DFT results

| compound | system | method | isotropic ¹¹B hyperfine coupling constant [MHz] | b(¹¹B) (A∥ = a + 2b) [MHz] | ¹¹B quadrupolar coupling constant CQ [MHz] | spin-up minus spin-down electron count in the atom's Voronoi cell [electrons] |
|---|---|---|---|---|---|---|
| c-BN | vacancy–C defect pair (v_N–C_N), charge +1, spin 1/2, about Cs symmetry, nucleus: B with 4 N at 1.55 to 1.60 Å, 2.41 Å from the atom with the most spin | PBEsol on HSE06 geometries | 5.29 | 0.90 | 0.64 | 0.007 |